* monoclinic ordered Hf0.5Zr0.5Si0.5Ge0.5O4 [P2], 2/2 SL: PBEsol average distance d_avg from Zr to the 8 nearest atoms 2.197 Å, average distance d_avg from Hf to the 8 nearest atoms 2.180 Å
* Hf2Zr2H7O [Pm], 2 + 2 superlattice: PBE average distance d_avg from Zr to the 8 nearest atoms 2.105 Å, average distance d_avg from Hf to the 8 nearest atoms 2.078 Å